According to r²SCAN, a (11-20)-oriented surface of CuNi2Ru (space group No. 160) (3.8 Å thick film) (remark: doubtful) has a net moment of 0.8 μB per atom.